## Zn2Pt3O8 [P2/m]
r2SCAN results
formation enthalpy: -0.89 eV per atom

## stishovite (SiO2)
r2SCAN, of the electrons alone, at long wavelengths results
refractive index (RI): 1.805
birefringence δ: 0.046
experimental value: refractive index = 1.8 (stishovite, at 589 nm, single value), size of the birefringence = 0.027 (stishovite, at 589 nm, uniaxial positive)